Computed values

Q: What does r2SCAN+D3(BJ) give for C₇H₆ClNO₄S (P-1) (-0.5% uniaxial deformation along [001])?
A: The uniaxial normal stress (compression negative) is -0.103 GPa.